When the initial uptake of MoCl5 after the inhibitor pivalic acid (100 Pa; a layer with a one-molecule gap in each cell wherever it stays) on bare Mo(110) versus amorphous Si₃N₄ with surface densities of 4.3 nm⁻² NH₂ and 4.3 nm⁻² NH (under 10 Pa of precursor) is calculated with transition-state theory on r2SCAN+rVV10 (no better than guessing on published processes) (remark: this method missed its lab check on sticking probabilities; first steps on ideal surfaces, not a film's selectivity; one patch of a glass that a learned potential made; the slab has a lower form; this approach missed its lab check on selectivity; uptake on Si3N4 is rough), the log10 of the relative uptake rate on Mo(110) versus Si₃N₄ at 250 °C is 1.7.